C30H25BBr3N6Tl [R3, No. 146] by r2SCAN+rVV10 → calculated band-gap energy 3.59 eV
Cu2FeGeSe4 [I-42m] by HSE06 → calculated band-gap energy 1.26 eV
Fr2RaZn3F12 [R-3m, No. 166] by HSE06 → calculated band-gap energy 0.00 eV
Cu2MnO4 [I41/amd] by HSE06 → calculated band-gap energy 1.39 eV
LaNiRhSi2 [P4/nmm, No. 129] by HSE06 → calculated band-gap energy 0.00 eV
Ba5Cu [Cm, No. 8] by r²SCAN → calculated band-gap energy 0.00 eV
Cs3CdCl5 [I4/mcm, No. 140] by HSE06 → calculated band-gap energy 4.98 eV
Tl3Cu3V2S8 [C2] by HSE06 → calculated band-gap energy 2.00 eV
CdMoSbO6 [P42nm] by r2SCAN+U → calculated band-gap energy 1.90 eV
Na2Ca3Br6Cl2 [R-3m, No. 166] by r2SCAN+rVV10 → calculated band-gap energy 5.29 eV
BaSnS3 [Cmcm, No. 63] by HSE06 → calculated band-gap energy 0.85 eV
C18H18SiSn [P-1] by HSE06 → calculated band-gap energy 4.99 eV
RbErSeS [R3m, No. 160] by HSE06 (remark: 4f levels left out) → calculated band-gap energy 2.87 eV
CaCoIr [Imma, No. 74] by HSE06 → calculated band-gap energy 0.00 eV
CsCl-type common salt by HSE06 → calculated band-gap energy 5.43 eV; vs lab value: NaCl (NaCl structure, Fm-3m): band gap 8.61 eV
K2CrNpTe4 [P2/m, No. 10] by r2SCAN+rVV10 → calculated band-gap energy 0.00 eV